Calculated properties

Formula	Symmetry	System	Functional	Remark	Result
monoclinic PtCo$_3$V$_2$	C2	-	SOGGA11	-	ΔE$_f$ -0.26 eV atom⁻¹
Mo3Rh2Ni	P-6m2	-	DFT-HSE06	-	volume per atom 13.9 Å^3/atom
Pd5AuCu8	Amm2	-	DFT-PBEsol	doubtful: it relaxed to a cell whose proportions differ from the given one's by over 8%	DOS near E$_F$ (about ±0.4 eV) 0.443 states/eV per atom
Pd6SbTe2	I4mm	-	DFT-r2SCAN	-	DOS near E$_F$ (about ±0.2 eV) 0.487 states/eV per atom
tetragonal BiZrMg	P4/nmm	-	DFT-r2SCAN	-	volume per atom 24.4 Å^3/atom
monoclinic C$_6$Br$_3$I$_3$	C2/c	-	HSE06+D3(BJ)	-	calculated bandgap energy 2.32 eV
CaWO4	I41/a	+3% uniaxial strain along [001], other dimensions held	GW (G₀W₀@PBE)	-	calculated bandgap energy 6.13 eV
monoclinic Zr$_5$TiN$_5$	C2/m	-	PET-OMAD-S (machine-learned potential)	-	arithmetic mean of the Voigt and Reuss shear moduli 106.3 GPa; Hill-averaged Young's modulus 272.2 GPa; Hill-averaged Poisson ratio 0.281; longitudinal wave speed c$_L$ in a polycrystal 7.068 km s⁻¹; S-wave velocity of the polycrystalline material 3.902 km s⁻¹; Debye temperature from elastic constants 559.0 K